First-principles data

Within DFT-r2SCAN, InBa₂SbO₆ in #225 is found to have a mean on site force constant (Ba) of 107 N/m, a mean on site force constant (In) of 268 N/m, a mean on site force constant (Sb) of 565 N/m and a mean on site force constant (O) of 170 N/m.
Within DFT-r2SCAN, LiEu₂CN₂Br₃ in #227 is found to have a mean on site force constant (Li) of 17 N/m, a mean on site force constant (Eu) of 86 N/m, a mean on site force constant (C) of 867 N/m, a mean on site force constant (N) of 489 N/m and a mean on site force constant (Br) of 39 N/m.
sodium hexafluoroplatinate(IV) in #150 was studied in DFT-r2SCAN, where its mean on site force constant (Na) equals 57 N/m, its mean on site force constant (Pt) equals 875 N/m and its mean on site force constant (F) equals 152 N/m.
Within DFT-r2SCAN, WSc₂O₆ in #136 is found to have a mean on site force constant (Sc) of 230 N/m, a mean on site force constant (W) of 574 N/m and a mean on site force constant (O) of 221 N/m.
yttrium orthoscandate in #73 was studied in DFT-r2SCAN, where its mean on site force constant (Y) equals 281 N/m, its mean on site force constant (Sc) equals 224 N/m and its mean on site force constant (O) equals 176 N/m.
Within DFT-r2SCAN, strontium lutetium oxide in #63 is found to have a mean on site force constant (Sr) of 136 N/m, a mean on site force constant (Lu) of 247 N/m and a mean on site force constant (O) of 154 N/m.
SnSr₄Te₅ in #79 was studied in r²SCAN+rVV10, where its mean on site force constant (Sr) equals 64 N/m, its mean on site force constant (Sn) equals 43 N/m and its mean on site force constant (Te) equals 64 N/m.
Within DFT-r2SCAN, Pt5Al3 in Pbam is found to have a mean on site force constant (Pt) of 165 N/m and a mean on site force constant (Al) of 120 N/m.
ReCoCa₂O₆ in #14 was studied in r²SCAN+U, where its mean on site force constant (Ca) equals 116 N/m, its mean on site force constant (Co) equals 153 N/m, its mean on site force constant (Re) equals 653 N/m and its mean on site force constant (O) equals 189 N/m.
bismuth copper selenium oxide in #129 was studied in DFT-r2SCAN, where its mean on site force constant (Bi) equals 124 N/m, its mean on site force constant (Cu) equals 38 N/m, its mean on site force constant (O) equals 119 N/m and its mean on site force constant (Se) equals 90 N/m.
Within DFT-r2SCAN, CaAlO₄B in #37 is found to have a mean on site force constant (Ca) of 133 N/m, a mean on site force constant (Al) of 477 N/m, a mean on site force constant (B) of 641 N/m and a mean on site force constant (O) of 337 N/m.
Within DFT-r2SCAN, KReO4 in I41/a is found to have a mean on site force constant (K) of 38 N/m, a mean on site force constant (Re) of 1263 N/m and a mean on site force constant (O) of 306 N/m.